{"compound": "LiNbO₃", "space_group": "#63", "method": "MACE-MPA-0 (machine-learned potential)", "total-energy difference E − E_R3c [meV atom⁻¹]": 109.6}
{"compound": "ilmenite-type ZnGeO₃", "method": "rigid-ion Morse (force field)", "total-energy difference E − E_R3c [meV atom⁻¹]": 25.33}